| Compound | Space group | Method | Calculated E_g^dir [eV] |
|---|---|---|---|
| orthorhombic ordered In₀.₄Al₀.₆As₀.₆Sb₀.₄ | #44 | HSE06 | 1.045 |